Simulation summary

(110) CoFe₃ surface in P4/mmm, 7.9 Å slab
functional: PW91
density of electronic states g(E) within roughly 0.2 eV on either side of the Fermi level: 0.743 states/eV per atom
spin polarization P close to the Fermi level: -43.90 %
max. atomic spin moment m_s: 2.783 μB

RhPt₂ in P3̄m1, Pd_Rh, biaxial ε_∥ = +1.5% in (0001) ({111} in cubic indices), 25% Pd
functional: r2SCAN meta-GGA
density of electronic states g(E) within roughly 0.4 eV on either side of the Fermi level: 1.549 states/eV per atom

Ga4AlP5 in I-4m2
functional: PET-MAD-S 1.6 (machine-learned potential)
E_f: -0.56 eV/atom

(110) rock salt nickel hydride surface, 10.5 Å slab
functional: PET-OMat-S (machine-learned potential)
surface energy per unit area: 1.50 J/m^2